compound & symmetry & case & method & remark & result \\
\hline
Pd & Fm-3m & in tension along [100], other stresses relaxed & DFT-r2SCAN & a lower, probably false magnetic state was set aside & lateral strain ε$_{lat}$ normal to the plane containing the load axis and [010] at 1% longitudinal tensile strain -0.4 %; lateral strain ε$_{lat}$ normal to the plane containing the load axis and [010] at 2.5% longitudinal tensile strain -1.0 %; lateral strain ε$_{lat}$ normal to the plane containing the load axis and [010] at 5% longitudinal tensile strain -2.0 % \\
CaO & Fm-3m & in tension along [110], other stresses relaxed & DFT-r2SCAN & - & lateral strain in the [001] direction at 1% elongation -0.2 %; lateral strain in the [001] direction at 2.5% elongation -0.5 %; lateral strain in the [001] direction at 5% elongation -1.1 %; lateral strain in the [001] direction at 7.5% elongation -1.7 %; lateral strain in the [001] direction at 10% elongation -2.3 %; lateral strain in the [001] direction at 12.5% elongation -2.9 % \\
Ru & Fm-3m & in tension along [210], other stresses relaxed & DFT-r2SCAN & past the first instability in r2SCAN & lateral strain ε$_{lat}$ normal to the plane containing the load axis and [001] at 20% longitudinal tensile strain -1.7 % \\
gallia (Ga$_{2}$O$_{3}$) & R$\bar{3}$c & corundum lattice, stretched along [10$\bar{1}$0] with full lateral and shear relaxation & DFT-r2SCAN & - & lateral strain in the [$\bar{1}$2$\bar{1}$0] direction at 12.5% elongation -6.0 % \\
nickel monogermanide (NiGe) & Pnma & isostructural with MnP, axes chosen so that b < a < c, pulled parallel to [100], only the axial stress nonzero & DFT-r2SCAN & - & lateral strain in the [010] direction at 1% elongation -0.6 %; lateral strain in the [010] direction at 2.5% elongation -1.8 %; lateral strain in the [010] direction at 5% elongation -3.8 %; lateral strain in the [010] direction at 7.5% elongation -5.8 %; lateral strain in the [010] direction at 10% elongation -7.9 %; lateral strain in the [010] direction at 12.5% elongation -9.9 % \\
zinc(II) oxide (ZnO) & P6$_{3}$mc & wurtzite phase, under uniaxial tensile stress in the [2$\bar{1}$$\bar{1}$3] direction & DFT-r2SCAN & - & lateral strain in the [01$\bar{1}$0] direction at 20.6% elongation -1.6 % \\
PtAl2 & Fm-3m & fluorite-type structure, in compression along [110], other stresses relaxed & DFT-r2SCAN & past the first instability in r2SCAN & lateral strain normal to both the load axis and [001] at 6% axial compression 1.5 %; lateral strain normal to both the load axis and [001] at 7% axial compression 1.7 %; lateral strain normal to both the load axis and [001] at 7.5% axial compression 1.8 %; lateral strain normal to both the load axis and [001] at 8% axial compression 1.9 % \\
niobium mononitride (NbN) & Fm$\bar{3}$m & under [110] uniaxial compressive stress & DFT-r2SCAN & in r2SCAN the structure is unstable, or nearly so, even before it's strained & transverse strain ε_[001] under an applied compressive strain of 7% -0.3 %; transverse strain ε_[001] under an applied compressive strain of 8% -0.7 % \\
InP & F-43m & ordered alloy with Ge on 1 of 8 In sites, neutral In7GeP8 cell of symmetry F-43m, in tension along [111], other stresses relaxed & DFT-r2SCAN & - & lateral strain ε$_{lat}$ normal to the plane containing the load axis and [1$\bar{1}$0] at 15% longitudinal tensile strain -2.7 %; lateral strain ε$_{lat}$ normal to the plane containing the load axis and [1$\bar{1}$0] at 17.5% longitudinal tensile strain -2.8 %; lateral strain ε$_{lat}$ normal to the plane containing the load axis and [1$\bar{1}$0] at 20% longitudinal tensile strain -2.8 % \\
W & Im-3m & ordered alloy with Hf on 1 of 16 W sites, neutral W15Hf cell of symmetry Pm-3m, in tension along [100], other stresses relaxed & DFT-r2SCAN & - & lateral strain ε$_{lat}$ normal to the plane containing the load axis and [010] at 1% longitudinal tensile strain -0.3 %; lateral strain ε$_{lat}$ normal to the plane containing the load axis and [010] at 2.5% longitudinal tensile strain -0.6 %; lateral strain ε$_{lat}$ normal to the plane containing the load axis and [010] at 5% longitudinal tensile strain -1.3 %; lateral strain ε$_{lat}$ normal to the plane containing the load axis and [010] at 7.5% longitudinal tensile strain -2.0 %; lateral strain ε$_{lat}$ normal to the plane containing the load axis and [010] at 10% longitudinal tensile strain -2.7 %; lateral strain ε$_{lat}$ normal to the plane containing the load axis and [010] at 12.5% longitudinal tensile strain -3.4 % \\
molybdenum (Mo) & Im$\bar{3}$m & ordered alloy with germanium at a site fraction x = 1/16 on the molybdenum sublattice, charge-neutral Mo$_{15}$Ge cell with Pm-3m symmetry, uniaxial tensile loading along [100], all other stress components relaxed to zero & DFT-r2SCAN & - & lateral strain ε$_{lat}$ normal to the plane containing the load axis and [010] at 1% longitudinal tensile strain -0.3 %; lateral strain ε$_{lat}$ normal to the plane containing the load axis and [010] at 2.5% longitudinal tensile strain -0.7 %; lateral strain ε$_{lat}$ normal to the plane containing the load axis and [010] at 5% longitudinal tensile strain -1.4 %; lateral strain ε$_{lat}$ normal to the plane containing the load axis and [010] at 7.5% longitudinal tensile strain -2.1 %; lateral strain ε$_{lat}$ normal to the plane containing the load axis and [010] at 10% longitudinal tensile strain -2.8 %; lateral strain ε$_{lat}$ normal to the plane containing the load axis and [010] at 12.5% longitudinal tensile strain -3.6 % \\
scandium mononitride (ScN) & Fm$\bar{3}$m & stretched along [111], otherwise unconstrained & DFT-r2SCAN & past the first instability in r2SCAN & lateral strain ε$_{lat}$ normal to the plane containing the load axis and [1$\bar{1}$0] at 40% longitudinal tensile strain -0.1 %; lateral strain ε$_{lat}$ normal to the plane containing the load axis and [1$\bar{1}$0] at 42.5% longitudinal tensile strain 0.1 %; lateral strain ε$_{lat}$ normal to the plane containing the load axis and [1$\bar{1}$0] at 45% longitudinal tensile strain -0.1 % \\
zirconium mononitride (ZrN) & Fm$\bar{3}$m & stretched along [210], otherwise unconstrained & DFT-r2SCAN & - & lateral strain ε$_{lat}$ normal to the plane containing the load axis and [001] at 15% longitudinal tensile strain -3.9 %; lateral strain ε$_{lat}$ normal to the plane containing the load axis and [001] at 17.5% longitudinal tensile strain -4.3 %; lateral strain ε$_{lat}$ normal to the plane containing the load axis and [001] at 20% longitudinal tensile strain -4.7 % \\
CdTe & F-43m & in compression along [111], other stresses relaxed & DFT-r2SCAN & - & lateral strain normal to both the load axis and [1$\bar{1}$0] at 24% axial compression 7.1 % \\
copper (Cu) & Fm$\bar{3}$m & ordered alloy with calcium at a site fraction x = 1/16 on the copper sublattice, neutral Cu$_{15}$Ca cell of space group Im-3m, uniaxial tension along [110], other stress components relaxed & DFT-r2SCAN & - & lateral strain in the [001] direction at 1% elongation -0.8 %; lateral strain in the [001] direction at 2.5% elongation -2.2 %; lateral strain in the [001] direction at 3.8% elongation -3.4 %; lateral strain in the [001] direction at 4.4% elongation -4.0 %; lateral strain in the [001] direction at 5% elongation -4.6 %; lateral strain in the [001] direction at 6.1% elongation -5.8 % \\
carborundum (SiC) & P6$_{3}$mc & 6H, uniaxial tensile stress along [2$\bar{1}$$\bar{1}$0] & DFT-r2SCAN & - & lateral strain ε$_{lat}$ normal to the plane containing the load axis and [0001] at 15% longitudinal tensile strain -3.3 %; lateral strain ε$_{lat}$ normal to the plane containing the load axis and [0001] at 17.5% longitudinal tensile strain -3.8 %; lateral strain ε$_{lat}$ normal to the plane containing the load axis and [0001] at 20% longitudinal tensile strain -4.4 %; lateral strain ε$_{lat}$ normal to the plane containing the load axis and [0001] at 22.5% longitudinal tensile strain -5.0 %; lateral strain ε$_{lat}$ normal to the plane containing the load axis and [0001] at 25% longitudinal tensile strain -5.7 %; lateral strain ε$_{lat}$ normal to the plane containing the load axis and [0001] at 27.5% longitudinal tensile strain -6.5 % \\
cobalt monosilicide (CoSi) & P2$_{1}$3 & B20 structure, uniaxial tension along [100] & DFT-r2SCAN & - & lateral strain in the [010] direction at 1% elongation -0.3 %; lateral strain in the [010] direction at 2.5% elongation -0.7 %; lateral strain in the [010] direction at 5% elongation -1.3 %; lateral strain in the [010] direction at 7.5% elongation -1.9 %; lateral strain in the [010] direction at 10% elongation -2.5 %; lateral strain in the [010] direction at 12.5% elongation -3.0 % \\
hafnium diboride (HfB$_{2}$) & P6/mmm & AlB$_{2}$-type phase, stretched in the [2$\bar{1}$$\bar{1}$0] direction under uniaxial stress conditions & DFT-r2SCAN & - & lateral strain in the [0001] direction at 1% elongation -0.3 %; lateral strain in the [0001] direction at 2.5% elongation -0.6 %; lateral strain in the [0001] direction at 5% elongation -1.2 %; lateral strain in the [0001] direction at 7.5% elongation -1.7 %; lateral strain in the [0001] direction at 10% elongation -2.4 % \\
WSe2 & P63/mmc & 2H polytype, in tension along [10-10], other stresses relaxed & r2SCAN+rVV10 & - & lateral strain ε$_{lat}$ normal to the plane containing the load axis and [$\bar{1}$2$\bar{1}$0] at 15% longitudinal tensile strain -2.8 %; lateral strain ε$_{lat}$ normal to the plane containing the load axis and [$\bar{1}$2$\bar{1}$0] at 17.5% longitudinal tensile strain -3.2 %; lateral strain ε$_{lat}$ normal to the plane containing the load axis and [$\bar{1}$2$\bar{1}$0] at 20% longitudinal tensile strain -3.5 %; lateral strain ε$_{lat}$ normal to the plane containing the load axis and [$\bar{1}$2$\bar{1}$0] at 22.5% longitudinal tensile strain -3.9 %; lateral strain ε$_{lat}$ normal to the plane containing the load axis and [$\bar{1}$2$\bar{1}$0] at 25% longitudinal tensile strain -4.4 %; lateral strain ε$_{lat}$ normal to the plane containing the load axis and [$\bar{1}$2$\bar{1}$0] at 27.5% longitudinal tensile strain -4.7 % \\
AlP & F-43m & in tension along [111], other stresses relaxed & DFT-r2SCAN & - & lateral strain ε$_{lat}$ normal to the plane containing the load axis and [1$\bar{1}$0] at 1% longitudinal tensile strain -0.2 %; lateral strain ε$_{lat}$ normal to the plane containing the load axis and [1$\bar{1}$0] at 2.5% longitudinal tensile strain -0.5 %; lateral strain ε$_{lat}$ normal to the plane containing the load axis and [1$\bar{1}$0] at 5% longitudinal tensile strain -0.9 %; lateral strain ε$_{lat}$ normal to the plane containing the load axis and [1$\bar{1}$0] at 7.5% longitudinal tensile strain -1.3 %; lateral strain ε$_{lat}$ normal to the plane containing the load axis and [1$\bar{1}$0] at 10% longitudinal tensile strain -1.5 %; lateral strain ε$_{lat}$ normal to the plane containing the load axis and [1$\bar{1}$0] at 12.5% longitudinal tensile strain -1.7 % \\
boron monoarsenide (BAs) & F$\bar{4}$3m & constant hydrostatic P = 4 GPa, tension ∥ [100], other σ$_{ij}$ relaxed, σ and ε referenced to the state under P alone & DFT-r2SCAN & - & lateral strain ε$_{lat}$ normal to the plane containing the load axis and [010] at 15% longitudinal tensile strain -1.7 %; lateral strain ε$_{lat}$ normal to the plane containing the load axis and [010] at 17.5% longitudinal tensile strain -1.8 %; lateral strain ε$_{lat}$ normal to the plane containing the load axis and [010] at 20% longitudinal tensile strain -1.8 %; lateral strain ε$_{lat}$ normal to the plane containing the load axis and [010] at 22.5% longitudinal tensile strain -1.8 %; lateral strain ε$_{lat}$ normal to the plane containing the load axis and [010] at 25% longitudinal tensile strain -1.7 %; lateral strain ε$_{lat}$ normal to the plane containing the load axis and [010] at 27.5% longitudinal tensile strain -1.7 % \\
niobium trialuminide (NbAl$_{3}$) & I4/mmm & D022, uniaxial [100] tension under a fixed hydrostatic pressure of 8 GPa, all other stress components relaxed, stress and strain taken as increments from the hydrostatic state & DFT-r2SCAN & past the first instability in r2SCAN & lateral strain in the [010] direction at 15% elongation -6.0 %; lateral strain in the [010] direction at 16.2% elongation -7.3 %; lateral strain in the [010] direction at 17.5% elongation -17.7 % \\
WC & P-6m2 & WC-type structure, under a constant hydrostatic pressure of 8 GPa, in tension along [2-1-10], other stresses relaxed, stress and strain counted from the hydrostatic state & DFT-r2SCAN & - & lateral strain ε$_{lat}$ normal to the plane containing the load axis and [0001] at 30% longitudinal tensile strain -13.7 % \\